Calculated properties

Task: estimate the r2SCAN meta-GGA result for W substituting for Ta (site 2 of 2) in HfTaNbC3 (P4mm) (1 in 8).
Answer: ΔE$_{sub}$ 1.90 eV

Task: estimate the r2SCAN meta-GGA result for a neutral Cu-on-Fe antisite in Fe4Cu3CdO12 (Im-3) (40-atom cell, from the pure elements) (remark: doubtful).
Answer: formation enthalpy 2.64 eV

Q: What does HSE06 hybrid DFT give for the (010) face of AgH$_3$NBr (P2$_1$/m) (14.8-Å-thick slab)?
A: The γ$_{surf}$ is 0.07 J m⁻².

Task: estimate the HSE06 hybrid DFT result for the (100) surface of Mn4GaAl5 (C2/m) (11.8 Å film).
Answer: net magnetization 1.43 μB per atom

Task: estimate the HSE06 hybrid DFT result for ZnCdGe$_2$N$_4$ (Pc).
Answer: volume 12.2 Å^3/atom

Task: estimate the r2SCAN meta-GGA result for C substituting for O (site 1 of 2) in Mg2SiO4 (P-3m1) (1 in 24).
Answer: ΔE$_{sub}$ 9.11 eV

Q: What does r2SCAN meta-GGA give for TaNb$_7$N$_{12}$ (Pm)?
A: The average distance from Ta to its 7 nearest neighbors is 2.143 angstrom and the average distance from Nb to its 7 nearest neighbors is 2.180 angstrom.

Q: What does DFT-LDA give for a neutral phosphorus self-interstitial in In$_4$Ga$_3$P$_2$As$_5$ (R3m) (42-atom supercell, referenced to the pure elements) (remark: doubtful: it includes the strain energy of another functional's geometry)?
A: The formation enthalpy is 1.79 eV.